First-principles data

Task: estimate the r2SCAN meta-GGA result for monoclinic potassium copper chloride (K4CuCl5) [C2/m].
Answer: total magnetic moment per atom 0.0 μB/atom

Task: estimate the r2SCAN meta-GGA result for orthorhombic cesium rhodium palladium telluride (Cs6RhPd23Te12) [Immm].
Answer: crystal density 7.51 g/cc, E_compound − E_competing phases 89 meV atom⁻¹, cohesive energy (E_coh) 3.55 eV atom⁻¹ and total density of states (TDOS) at E_F 0.71 per eV per atom

Task: estimate the TASK result for LiBaGa2AlN4 [I4/m].
Answer: theoretical difference between the minimum direct gap and the fundamental gap with the TASK functional 0.00 eV

Q: What does r2SCAN meta-GGA give for the (0001) face of trigonal barium calcium magnesium nitride (BaCaMg4N4) [P-3m1]?
A: The valence band maximum below the vacuum level is 1.5 eV.

Q: What does r2SCAN meta-GGA give for hexagonal potassium molybdenum nitride (K2Mo6N9) [P-62m]?
A: The heat of formation is -0.5 eV atom⁻¹.

Task: estimate the r2SCAN meta-GGA result for orthorhombic AlNa3O4 [Imma].
Answer: heat of formation -1.8 eV atom⁻¹

Q: What does r2SCAN meta-GGA give for cubic magnesium titanium oxide (Mg13Ti3O14) [Pm-3m]?
A: The volume per atom is 10 Å3/atom.

Q: What does r2SCAN meta-GGA give for triclinic GaO6Sb3 [P-1]?
A: The crystal density is 5.23 g/cc, the E_compound − E_competing phases is 43 meV atom⁻¹ and the cohesive energy (E_coh) is 4.29 eV atom⁻¹.